Relaxed structures from a DFT study of an O vacancy near the interface of amorphous La2O3 on amorphous HfO2

They can include metastable forms and reference structures, such as a clean host or a free molecule. Learned potentials proposed many of the starting structures, and made any amorphous part.

A periodic cell (Hf80La72O267, charge +2), relaxed in HSE06:
419
Lattice="11 11 0 -11 11 0 0 0 24.8596" pbc="T T T"
La -8.993 9.17 0.086
La 2.012 9.225 0.06
O 4.454 6.177 0.264
Hf -1.382 7.126 0.29
O -2.716 13.179 0.345
La 1.202 15.676 0.279
O 4.43 17.174 0.29
Hf -1.305 18.133 0.294
O 8.281 13.178 0.384
La 1.097 4.743 0.467
O 0.542 7.495 0.728
O 0.627 18.351 0.782
La -3.383 10.495 0.925
La 7.582 10.573 0.882
O -10.169 10.862 0.919
O 0.749 10.861 0.892
La -6.473 12.997 0.994
La 4.402 12.961 1.077
La -3.309 15.353 1.357
O -2.057 19.56 1.422
La -3.377 4.352 1.484
O -2.097 8.486 1.518
O -5.019 8.583 1.545
O 5.957 8.608 1.53
O 0.282 14.04 1.494
O 0.281 2.957 1.579
O -1.421 5.587 1.626
O -1.47 16.7 1.737
O -8.085 8.553 2.047
O 2.891 8.555 2.05
O -5.014 11.579 2.294
O 6.013 11.629 2.251
O 3.719 14.782 2.358
O -7.073 14.572 2.511
La 3.984 5.843 2.667
La 4.035 16.969 2.803
O 1.491 5.671 2.932
O -4.613 16.699 2.889
O -4.634 5.737 3.017
La -10.14 11.718 3.048
La 0.794 11.71 3.001
La 0.709 7.88 3.09
La -6.353 9.719 3.223
La 4.597 9.781 3.173
O 3.264 11.777 3.209
La 0.726 18.869 3.194
La -3.26 18.682 3.276
O -1.531 11.152 3.402
La -3.258 7.646 3.477
O 9.616 11.301 3.513
O -2.846 14.475 3.469
O -2.804 3.517 3.575
La -0.374 4.147 3.692
La -0.367 15.217 3.67
O 1.534 16.818 3.748
O -7.766 11.505 3.954
La 7.582 12.245 4.011
La -3.41 12.272 4.017
O 6.928 9.559 4.393
O 1.101 9.863 4.42
O -1.279 18.756 4.418
O 0.947 20.809 4.404
O -1.157 7.72 4.505
O -4.419 9.295 4.532
O 0.986 13.526 4.531
La 3.464 13.776 4.506
O 1.037 2.519 4.562
La -7.503 13.752 4.712
O 4.22 5.126 4.923
La -4.445 15.616 4.988
O 4.226 15.973 5.003
O -7.215 8.221 5.053
O 4.128 8.525 5.116
O 5.771 13.278 5.203
La -4.474 4.544 5.3
O -5.15 13.381 5.423
La -1.072 10.016 5.624
La 9.813 10.011 5.575
O -3.682 17.642 5.668
O -3.655 6.661 5.803
O -0.96 15.332 5.877
O -0.753 4.269 5.989
La -8.351 10.207 5.993
O -2.493 11.817 6.138
La 2.779 10.544 6.169
O 8.43 11.892 6.212
La 2.52 17.351 6.302
La 3.057 6.793 6.367
La 6.286 8.653 6.523
La -1.436 17.52 6.547
La -5.351 8.167 6.571
O 0.599 18.652 6.593
La -1.341 6.447 6.675
O 2.86 12.992 6.737
O 0.872 7.163 6.773
La 0.374 2.355 6.894
O -8.309 13.56 6.935
La 0.505 13.573 6.908
O -10.421 10.869 7.013
O -5.984 10.452 7.094
O 0.651 10.816 7.065
O 5.135 10.591 7.208
O 8.635 8.751 7.418
La -4.345 12.099 7.415
La 6.557 12.452 7.409
O -1.714 8.745 7.629
O 6.337 14.784 7.689
O 1.611 15.526 7.684
O 3.011 8.807 7.773
O -7.955 8.646 7.875
O 4.184 16.87 7.86
O 4.136 5.691 8.068
La 3.842 14.549 8.273
La 0.687 8.84 8.487
O -4.496 14.186 8.456
La -6.888 14.408 8.507
La 0.736 19.915 8.515
O -1.511 5.902 8.979
O -5.1 8.165 9.033
O 6.078 8.292 9.022
O -1.636 17.271 8.952
O 0.448 2.368 9.266
La -6.675 9.973 9.344
O 0.486 13.274 9.29
La 4.354 9.894 9.365
O -3.505 11.118 9.483
O 7.593 12.805 9.507
La -3.254 4.489 9.594
La -2.903 8.824 9.639
O 4.443 12.296 9.626
La 8.294 8.303 9.669
O -6.611 12.303 9.671
La -3.275 15.707 9.692
La 0.576 15.894 9.934
La 3.93 17.678 9.943
O -8.949 10.341 10.024
O 2.081 10.266 10.048
O 1.637 18.105 10.028
O 1.636 7.132 10.095
La 3.818 6.492 10.164
La -1.289 11.926 10.239
O -0.877 20.655 10.156
La 0.325 5.077 10.322
La 9.64 12.08 10.261
O 2.796 4.154 10.413
O -0.751 9.581 10.373
O 2.801 15.058 10.363
O -1.67 14.495 10.606
La 2.15 12.39 10.691
La -8.952 12.455 10.729
O -1.518 3.618 10.844
O 5.844 15.09 11.095
O -5.167 15.091 11.196
La -4.909 12.769 11.316
La 6.06 12.814 11.37
O -7.122 8.587 11.545
O 3.903 8.515 11.575
O -3.26 6.008 11.662
O -3.29 17.081 11.678
La 1.259 8.855 11.788
La 1.305 19.851 11.773
O -2.681 12.21 12.116
O 8.313 12.205 12.193
O 0.077 12.282 12.216
O 0.082 1.313 12.272
O -0.231 6.955 12.33
O -3.312 9.536 12.318
O 7.655 9.565 12.342
O 4.385 16.913 12.297
O 4.371 5.873 12.444
O -7.19 12.651 12.382
O 3.766 12.7 12.428
O 0.878 15.687 12.402
O -0.273 18.169 12.373
O 0.956 4.605 12.563
Hf -4.676 5.173 12.775
La 3.096 14.956 12.775
La 3.139 3.875 12.886
La -1.335 14.205 12.923
Hf -4.656 16.181 12.873
La -1.396 3.214 13.069
La -2.353 7.642 13.083
O -8.97 10.699 13.24
O 2.029 10.696 13.244
La -2.387 18.715 13.166
Hf -6.788 7.704 13.31
O 7.147 14.341 13.349
Hf 4.201 7.718 13.377
O -3.783 14.352 13.363
O 2.2 18.482 13.541
O 2.187 7.51 13.61
Hf -2.959 10.975 13.618
O -4.979 11.781 13.586
O 5.983 11.775 13.647
O -4.795 7.196 13.663
O 6.198 7.216 13.716
Hf 8.013 10.98 13.671
Hf 0.688 17.195 13.805
Hf 0.736 6.169 13.893
Hf -7.138 11.37 14.009
Hf 3.84 11.392 14.036
O -1.124 9.865 14.113
O 9.859 9.864 14.147
Hf 0.409 11.548 14.149
Hf 0.42 0.548 14.178
O -6.606 9.434 14.407
O 4.382 9.452 14.447
O -1.443 12.471 14.542
O -5.787 15.378 14.507
O 5.165 15.396 14.457
O 9.558 12.438 14.612
O 1.272 13.298 14.598
O 1.282 2.284 14.679
O -0.439 15.588 14.72
O -0.41 4.575 14.799
O -3.103 5.86 14.83
O -3.13 16.853 14.835
O 2.377 5.033 14.935
O 2.343 16.043 14.868
O -0.703 7.252 15.02
Hf -4.709 13.474 14.956
Hf 6.249 13.487 14.969
O -6.821 13.007 15.062
O 4.168 13.009 15.109
O -0.712 18.245 15.052
O -3.362 8.968 15.426
O -6.575 7.061 15.46
O 4.438 7.068 15.516
O 7.637 8.983 15.45
Hf -4.47 7.126 15.731
O -3.53 11.773 15.666
O 7.447 11.798 15.707
Hf 6.537 7.137 15.783
O -8.309 10.874 15.898
O 2.686 10.888 15.916
Hf 1.113 3.712 16.041
Hf 1.098 14.72 15.96
O -2.953 3.333 16.069
Hf -1.299 8.94 16.066
O -2.945 14.314 16.067
Hf 4.093 15.905 16.108
Hf -1.288 19.951 16.092
Hf 4.119 4.893 16.154
Hf -1.632 5.474 16.174
O -0.037 11.012 16.199
O 10.971 10.977 16.224
Hf -1.628 16.468 16.153
Hf -7.073 9.098 16.399
Hf 3.933 9.112 16.437
O -5.905 11.011 16.453
O 5.085 11.019 16.506
Hf -1.734 12.438 16.676
Hf 9.262 12.438 16.716
O 2.919 3.427 16.893
O 0.381 5.684 16.919
O -5.548 14.021 16.868
O 5.43 14.053 16.881
O 2.876 14.442 16.859
O 0.373 16.66 16.903
Hf -4.191 10.256 17.017
Hf 6.808 10.275 17.049
O -2.312 7.218 17.06
O -2.344 18.205 17.061
O -0.338 2.897 17.2
O -5.087 5.59 17.183
O 2.212 8.38 17.206
O -5.265 8.452 17.193
O 5.744 8.466 17.232
Hf -7.24 12.524 17.166
Hf 3.751 12.546 17.185
O -0.326 13.897 17.159
O -5.078 16.58 17.228
O 2.211 19.376 17.186
O -2.196 10.431 17.426
O 8.808 10.433 17.445
Hf -9.558 10.341 17.575
Hf 1.43 10.355 17.566
O 3.329 17.046 17.635
O 3.336 6.04 17.659
O -0.166 8.945 17.743
O -0.161 19.93 17.775
Hf -3.898 14.66 17.866
Hf 7.097 14.67 17.873
O -9.157 12.381 18.041
O -2.262 15.895 18.045
O -2.264 4.899 18.058
O 1.841 12.382 18.055
O -3.115 12.816 18.206
O 7.867 12.824 18.222
Hf 1.426 6.625 18.312
O -7.517 10.316 18.253
O 3.466 10.316 18.276
Hf 1.418 17.598 18.303
O 1.415 4.491 19.008
Hf 4.826 6.25 18.988
Hf -6.171 6.252 18.956
O -4.766 10.304 18.968
O 6.242 10.316 18.999
O 1.417 15.509 19.009
O -0.915 1.052 19.104
O -0.9 12.05 19.092
O -6.388 12.684 19.134
O 4.613 12.693 19.148
Hf 0.565 2.617 19.191
Hf -2.115 6.526 19.208
O -2.528 8.504 19.245
O 8.469 8.506 19.248
Hf 0.566 13.633 19.16
Hf -2.127 17.525 19.195
Hf -1.159 10.009 19.327
Hf 9.845 10.013 19.34
O -4.161 6.518 19.62
O -10.079 10.343 19.586
O 0.911 10.318 19.575
O -0.142 6.959 19.666
O -4.159 17.514 19.673
O -0.155 17.941 19.661
O 4.44 4.551 19.848
O 4.453 15.56 19.833
Hf -6.535 10.79 19.936
Hf 4.461 10.793 19.943
O -3.981 14.42 19.865
O 7.03 14.433 19.88
O 2.712 6.644 20.085
O -6.226 7.933 20.08
O 4.778 7.949 20.081
Hf -4.328 8.622 20.142
O 2.704 17.64 20.088
Hf 6.681 8.63 20.171
O -1.058 3.281 20.339
Hf -2.568 12.852 20.329
O -1.066 14.287 20.31
Hf 8.432 12.863 20.367
Hf 2.424 4.674 20.819
O -2.519 10.763 20.784
O 8.486 10.76 20.805
O 1.712 13.61 20.844
Hf -5.755 13.835 20.787
Hf 5.263 13.847 20.793
Hf 2.435 15.674 20.818
O 1.704 2.608 20.872
O -7.844 9.644 21.146
O 3.141 9.653 21.145
O -0.644 20.121 21.24
O -1.937 5.862 21.285
O -0.664 9.124 21.251
O -1.933 16.852 21.283
O -5.261 9.96 21.394
O 5.724 9.955 21.407
O 0.643 5.195 21.514
Hf 1.215 9.947 21.478
Hf -9.765 9.953 21.487
O 0.649 16.196 21.513
O -6.877 12.055 21.649
O -4.294 12.676 21.625
O 4.119 12.058 21.657
O 6.702 12.685 21.654
Hf -7.393 7.643 21.835
Hf 3.61 7.665 21.831
O -3.453 7.952 21.797
O 7.586 7.958 21.817
Hf -0.176 7.013 21.937
Hf -0.168 18.016 21.913
O -7.284 14.493 22.038
O 3.731 14.503 22.022
Hf -0.872 4.023 22.306
Hf -0.889 15.029 22.264
O -4.892 15.235 22.298
O 6.12 15.238 22.32
O -1.918 2.191 22.432
O 1.539 8.13 22.43
O -1.91 13.182 22.408
O 1.546 19.119 22.418
Hf -3.638 5.946 22.492
Hf -2.442 9.573 22.529
Hf 8.601 9.578 22.543
Hf -3.645 16.942 22.471
O 3.012 5.856 22.553
O 2.997 16.84 22.583
O -5.617 6.683 22.692
O 5.396 6.702 22.674
O -9.88 11.422 22.733
O 1.103 11.428 22.713
Hf 2.482 13.014 22.809
Hf -8.542 13.042 22.854
Hf -5.991 10.724 23.108
Hf 5.013 10.736 23.118
O -1.338 8.057 23.33
O 0.633 3.1 23.415
O -2.603 4.402 23.427
Hf -3.725 13.562 23.45
O 0.637 14.113 23.369
O -2.614 15.387 23.41
O -1.252 19.094 23.35
Hf 7.273 13.582 23.5
Hf 4.484 4.785 23.587
O -6.879 8.838 23.639
O 4.134 8.838 23.637
Hf 4.514 15.775 23.613
O -0.39 5.742 23.66
O -0.407 16.728 23.651
O -4.292 9.446 23.829
O 6.72 9.463 23.82
O -1.901 10.692 24.002
O 9.112 10.727 23.996
O -7.585 11.628 24.141
O 3.387 11.586 24.136
O -4.901 11.98 24.189
O 6.069 11.998 24.212
O 3.071 3.455 24.422
O -3.567 6.638 24.442
O 3.076 14.389 24.364
O -3.542 17.638 24.424
La -0.497 1.42 24.642
Hf -5.307 7.749 24.633
Hf 5.718 7.759 24.609
La -0.522 12.423 24.583
O -5.132 14.634 24.754
O 5.863 14.642 24.795

A periodic cell (Hf80La72O267, charge +1, net moment 1 μB), relaxed in HSE06:
419
Lattice="11 11 0 -11 11 0 0 0 24.8596" pbc="T T T"
La -8.994 9.155 0.082
La 2.014 9.222 0.053
O 4.461 6.175 0.264
Hf -1.378 7.122 0.288
O -2.712 13.172 0.34
La 1.207 15.672 0.286
O 4.439 17.17 0.286
Hf -1.312 18.117 0.29
O 8.296 13.179 0.377
La 1.098 4.736 0.469
O 0.546 7.488 0.728
O 0.624 18.336 0.775
La -3.384 10.496 0.922
La 7.606 10.568 0.899
O -10.168 10.854 0.904
O 0.748 10.854 0.887
La -6.487 12.992 0.998
La 4.414 12.956 1.079
La -3.316 15.334 1.373
O -2.057 19.54 1.423
La -3.376 4.349 1.493
O -2.095 8.483 1.513
O -5.02 8.583 1.54
O 5.964 8.604 1.531
O 0.287 14.03 1.489
O 0.281 2.959 1.569
O -1.417 5.581 1.621
O -1.473 16.678 1.728
O -8.086 8.534 2.033
O 2.895 8.561 2.037
O -5.024 11.575 2.275
O 6.034 11.629 2.256
O 3.745 14.78 2.355
O -7.118 14.573 2.497
La 3.982 5.837 2.674
La 4.038 16.969 2.809
O -4.624 16.676 2.893
O -4.629 5.738 3.013
O 1.488 5.691 2.975
La -10.171 11.705 3.035
La 0.795 11.718 2.994
La 0.702 7.896 3.091
La -6.37 9.718 3.215
La 4.595 9.782 3.159
O 3.273 11.785 3.177
La 0.718 18.854 3.185
La -3.272 18.659 3.281
O -1.526 11.157 3.401
La -3.265 7.654 3.48
O 9.578 11.252 3.472
O -2.861 14.457 3.478
O -2.797 3.508 3.577
La -0.379 4.161 3.707
La -0.371 15.213 3.674
O 1.536 16.803 3.713
O -7.79 11.514 3.908
La -3.432 12.246 4.021
La 7.581 12.247 4.037
O 6.936 9.548 4.412
O 1.114 9.875 4.413
O -1.286 18.721 4.405
O 0.935 20.795 4.388
O 0.992 2.5 4.549
O -1.164 7.741 4.501
O -4.422 9.315 4.511
O 0.994 13.53 4.52
La 3.479 13.773 4.503
La -7.544 13.743 4.711
O 4.207 5.102 4.925
O -7.213 8.221 5.028
La -4.463 15.584 5.01
O 4.225 15.965 5.009
O 4.134 8.512 5.079
O 5.781 13.264 5.22
La -4.474 4.538 5.323
O -5.185 13.351 5.389
La -1.068 10.035 5.626
La 9.795 9.975 5.56
O -3.709 17.631 5.646
O -3.658 6.673 5.799
O -0.964 15.322 5.873
O -0.764 4.29 5.999
La -8.362 10.23 5.991
O -2.524 11.814 6.138
La 2.791 10.561 6.164
O 8.531 11.951 6.233
La 3.012 6.801 6.336
La 2.516 17.371 6.311
La 6.241 8.633 6.496
La -5.362 8.176 6.568
La -1.467 17.504 6.562
O 0.564 18.625 6.594
La -1.348 6.475 6.68
O 0.847 7.221 6.749
O 2.854 13.003 6.721
La 0.286 2.288 6.884
O -8.353 13.447 6.927
La 0.518 13.589 6.905
O -10.443 10.806 6.981
O -5.983 10.454 7.083
O 0.659 10.842 7.062
O 5.141 10.608 7.172
O 8.566 8.724 7.389
La -4.372 12.125 7.427
La 6.638 12.437 7.477
O -1.714 8.784 7.614
O 3.032 8.821 7.741
O 6.317 14.795 7.659
O 1.616 15.545 7.674
O -7.977 8.66 7.824
O 4.198 16.912 7.846
O 3.958 5.644 8.042
La 3.881 14.558 8.239
O -4.534 14.283 8.343
La 0.715 8.871 8.481
La -6.952 14.38 8.498
La 0.716 19.894 8.515
O -1.648 17.271 8.944
O -1.482 6.029 9.001
O -5.085 8.181 9.024
O 5.896 8.026 9.056
O 0.344 2.121 9.205
La -6.691 9.963 9.335
La 4.417 9.957 9.345
O 0.494 13.306 9.286
O -3.471 11.155 9.477
O 7.665 13.11 9.513
La -3.212 4.517 9.604
La -2.877 8.829 9.615
O -6.54 12.281 9.633
O 4.437 12.39 9.567
La 8.178 8.379 9.652
La -3.274 15.72 9.667
La 0.591 15.914 9.924
O -8.946 10.31 10.018
O 2.135 10.309 10.026
La 3.957 17.651 9.955
O 1.667 18.094 10.019
La 3.981 6.62 10.079
O 1.737 7.199 10.093
La -1.276 11.937 10.233
La 9.559 11.976 10.235
O -0.873 20.562 10.182
O 2.832 15.106 10.349
O 2.717 3.97 10.413
La 0.351 5.226 10.368
O -0.718 9.592 10.36
O -1.689 14.482 10.597
La 2.171 12.43 10.658
La -9.014 12.455 10.706
O -1.408 3.725 10.852
O 5.87 15.11 11.097
O -5.178 15.076 11.185
La -4.903 12.751 11.314
La 6.082 12.806 11.326
O -7.103 8.576 11.542
O 3.942 8.574 11.589
O -3.228 6.017 11.68
O -3.284 17.068 11.676
La 1.323 8.878 11.773
La 1.312 19.834 11.764
O -2.664 12.207 12.119
O 8.31 12.202 12.187
O 0.096 12.296 12.216
O 0.074 1.265 12.252
O -0.182 6.974 12.31
O -3.295 9.536 12.317
O 4.406 16.911 12.313
O 4.391 5.9 12.387
O 7.673 9.542 12.384
O -7.194 12.625 12.362
O 3.787 12.694 12.408
O 0.903 15.67 12.403
O -0.246 18.138 12.375
O 0.994 4.641 12.573
La 3.164 3.883 12.818
Hf -4.646 5.17 12.779
La 3.124 14.957 12.762
La -1.33 14.21 12.909
Hf -4.652 16.175 12.855
La -1.35 3.204 13.025
La -2.325 7.648 13.076
La -2.357 18.697 13.154
Hf -6.77 7.707 13.31
O -8.969 10.669 13.255
O 2.046 10.698 13.256
Hf 4.227 7.726 13.366
O -3.777 14.35 13.356
O 7.184 14.348 13.35
O 2.221 18.472 13.543
O 2.218 7.529 13.615
Hf -2.945 10.975 13.616
O -4.969 11.779 13.581
O 6.002 11.782 13.644
O -4.773 7.205 13.666
O 6.215 7.203 13.715
Hf 8.017 10.978 13.673
Hf 0.715 17.18 13.809
Hf 0.771 6.186 13.9
Hf -7.139 11.369 13.993
Hf 3.863 11.393 14.022
O -1.116 9.873 14.116
Hf 0.422 11.554 14.139
Hf 0.415 0.522 14.165
O -1.121 20.853 14.152
O -6.59 9.438 14.41
O 4.411 9.456 14.45
O -1.429 12.481 14.54
O -5.784 15.378 14.49
O 5.19 15.39 14.459
O 1.283 2.269 14.649
O 9.563 12.43 14.605
O 1.297 13.288 14.609
O -0.419 15.576 14.722
O -0.397 4.578 14.781
O -3.088 5.863 14.832
O -3.109 16.85 14.841
O 2.393 5.034 14.922
Hf -4.702 13.471 14.946
O 2.367 16.031 14.868
O -0.685 7.26 15.01
Hf 6.273 13.49 14.957
O -6.808 12.997 15.056
O 4.188 13.004 15.103
O -0.69 18.236 15.053
O -3.344 8.967 15.433
O -6.556 7.06 15.462
O 4.454 7.067 15.51
O 7.653 8.976 15.46
Hf -4.452 7.128 15.728
O -3.519 11.771 15.661
O 7.459 11.795 15.712
Hf 6.552 7.131 15.779
O -8.289 10.875 15.907
O 2.711 10.886 15.922
Hf 1.124 3.699 16.002
Hf 1.119 14.711 15.963
O -2.931 3.334 16.071
Hf 4.125 4.891 16.138
Hf -1.282 8.941 16.063
O -2.934 14.311 16.062
Hf 4.113 15.9 16.106
Hf -1.273 19.94 16.091
Hf -1.618 5.46 16.168
O -0.02 11.013 16.195
Hf -1.608 16.461 16.151
O -0.012 21.979 16.224
Hf -7.055 9.1 16.4
Hf 3.95 9.111 16.434
O -5.887 11.011 16.468
O 5.105 11.014 16.518
Hf -1.721 12.44 16.665
Hf 9.278 12.434 16.706
O 2.922 3.421 16.875
O 0.398 5.681 16.904
O -5.54 14.021 16.859
O 5.45 14.048 16.876
O 2.899 14.438 16.862
O 0.394 16.654 16.901
Hf -4.173 10.256 17.02
O -2.287 7.211 17.058
Hf 6.826 10.268 17.052
O -2.318 18.199 17.065
O -0.315 2.895 17.187
O -5.07 5.587 17.186
O 2.225 8.377 17.199
O -5.247 8.452 17.196
O 5.758 8.457 17.237
Hf -7.228 12.522 17.159
Hf 3.769 12.54 17.18
O -0.313 13.894 17.161
O -5.065 16.575 17.221
O 2.227 19.372 17.182
O -2.177 10.438 17.424
O 8.827 10.432 17.445
Hf -9.543 10.338 17.573
Hf 1.447 10.352 17.561
O 3.344 17.042 17.634
O 3.348 6.035 17.651
O -0.152 8.947 17.741
O -0.145 19.926 17.774
Hf -3.887 14.658 17.858
Hf 7.113 14.665 17.871
O -9.14 12.375 18.047
O -2.25 15.889 18.043
O -2.247 4.894 18.057
O 1.856 12.38 18.053
O -3.098 12.816 18.202
O 7.89 12.823 18.223
Hf 1.438 6.617 18.303
O -7.505 10.306 18.259
O 3.48 10.309 18.281
Hf 1.434 17.597 18.3
O 1.428 4.497 19.006
Hf -6.156 6.248 18.954
Hf 4.839 6.25 18.978
O -4.751 10.307 18.971
O 6.259 10.314 19.003
O 1.431 15.504 19.009
O -0.894 1.05 19.108
O -0.886 12.049 19.107
O -6.375 12.684 19.13
O 4.628 12.69 19.148
Hf 0.58 2.621 19.179
Hf -2.101 6.528 19.198
O -2.518 8.506 19.237
O 8.482 8.504 19.247
Hf 0.578 13.629 19.161
Hf -2.113 17.521 19.191
Hf -1.146 10.009 19.325
Hf 9.86 10.011 19.339
O -4.147 6.517 19.621
O -10.065 10.333 19.584
O 0.925 10.315 19.572
O -0.13 6.958 19.659
O -4.146 17.511 19.669
O -0.141 17.937 19.658
O 4.453 4.553 19.842
O 4.465 15.559 19.834
Hf -6.523 10.791 19.934
Hf 4.477 10.791 19.943
O -3.971 14.419 19.859
O 7.042 14.43 19.879
O 2.726 6.645 20.079
O -6.214 7.93 20.077
O 4.791 7.946 20.077
Hf -4.316 8.622 20.14
O 2.715 17.638 20.087
Hf 6.694 8.626 20.169
O -1.045 3.282 20.333
Hf -2.556 12.852 20.327
O -1.056 14.289 20.309
Hf 8.448 12.861 20.364
Hf 2.436 4.677 20.816
O -2.511 10.759 20.783
O 8.502 10.758 20.806
O 1.722 13.606 20.845
Hf -5.744 13.836 20.782
Hf 5.276 13.844 20.792
Hf 2.446 15.67 20.817
O 1.716 2.612 20.863
O 3.155 9.652 21.145
O -0.652 9.123 21.248
O -7.831 9.644 21.15
O -0.633 20.116 21.24
O -1.925 5.864 21.28
O -1.922 16.851 21.281
O 5.738 9.95 21.409
O -5.251 9.957 21.394
O 0.655 5.198 21.51
Hf -9.754 9.949 21.485
Hf 1.228 9.945 21.474
O 0.66 16.192 21.511
O -6.867 12.056 21.645
O -4.284 12.677 21.621
O 4.133 12.055 21.659
O 6.717 12.683 21.653
Hf -7.381 7.64 21.832
Hf 3.623 7.664 21.827
O -3.442 7.95 21.794
O 7.597 7.955 21.816
Hf -0.168 7.013 21.934
Hf -0.16 18.011 21.912
O -7.274 14.494 22.032
O 3.741 14.499 22.021
Hf -0.862 4.025 22.298
Hf -0.879 15.025 22.264
O -4.885 15.233 22.297
O 6.128 15.238 22.316
O -1.903 2.19 22.43
O 1.55 8.128 22.425
O -1.9 13.178 22.406
O 1.556 19.114 22.417
Hf -3.63 5.944 22.485
O 3.023 5.856 22.549
Hf -2.434 9.572 22.528
Hf 8.61 9.575 22.544
Hf -3.637 16.938 22.468
O 3.008 16.837 22.581
O -5.608 6.682 22.686
O 5.405 6.702 22.672
O -9.876 11.427 22.719
O 1.114 11.424 22.712
Hf -8.534 13.043 22.845
Hf 2.493 13.011 22.81
Hf -5.989 10.72 23.105
Hf 5.027 10.732 23.12
O -1.326 8.058 23.328
O 0.643 3.104 23.408
O -2.594 4.401 23.415
Hf -3.721 13.559 23.448
O 0.647 14.108 23.369
O -2.607 15.383 23.404
O -1.244 19.088 23.35
Hf 7.285 13.58 23.5
Hf 4.491 4.783 23.588
O -6.873 8.833 23.639
O 4.145 8.835 23.637
Hf 4.523 15.772 23.612
O -0.4 16.721 23.647
O -0.381 5.741 23.656
O -4.286 9.443 23.826
O 6.732 9.459 23.825
O -1.898 10.691 24
O 9.122 10.722 23.997
O -7.584 11.627 24.133
O 3.398 11.583 24.135
O -4.9 11.977 24.183
O 6.083 11.995 24.213
O 3.075 3.454 24.413
O -3.559 6.636 24.434
O 3.086 14.387 24.365
O -3.535 17.633 24.42
La -0.489 1.422 24.628
Hf -5.3 7.745 24.632
Hf 5.727 7.758 24.609
La -0.517 12.42 24.579
O -5.131 14.627 24.754
O 5.875 14.64 24.79
